Computed values

DFT (r2SCAN) predicts that TiMn₂B₄ (space group Immm, no. 71) has a (ρλ)_max (worst transport axis) of 19.5 ×10⁻¹⁶ Ω m² and a spin polarization of the current of 13 %. r2SCAN+rVV10 gives C₁₄H₁₂Co₃N₂O₁₂ (space group P-1, no. 2) a d_NN(H–O) of 0.97 Å, a d_NN(H–C) of 1.08 Å, a d_NN(C–O) of 1.25 Å, a d_NN(N–C) of 1.34 Å, a d_NN(C–C) of 1.38 Å and a d_NN(Co–O) of 2.03 Å. r2SCAN+rVV10 predicts that LiCdInSe₃ (space group Cm, no. 8) has a formation energy from the elements of -0.9 eV per atom. r2SCAN+rVV10 gives BaLaSb (space group I4/mmm, no. 139) a formation energy from the elements of -1.1 eV per atom. hybrid DFT (HSE06) predicts that GdNpCl6 (space group C2) has a computed E_g of 3.6 eV. DFT (r2SCAN) gives FePd12Bi3 (space group P4/mmm) a magnetisation μ_0M of 0.18 T and a spin polarisation at the Fermi level of -41 %. DFT (r2SCAN) gives LaYRh (space group P2₁/c, no. 14) a real part of the dielectric constant at a wavelength of 633 nm of -3.5 and an imaginary part of the dielectric function at 633 nm of 16. DFT (r2SCAN) predicts that TlUVO₆ (space group C2, no. 5) has an energy separation ΔE to the next valence band of 0.48 eV.